DFT results

Compound & Space group & System & Method & DOS within ~0.4 eV of E$_F$ [states/eV per atom] \\
\hline
TaMo7 & P4/mmm & neutral Mo vacancy (site 1 of 4), 32-atom cell & PBEsol & 0.640 \\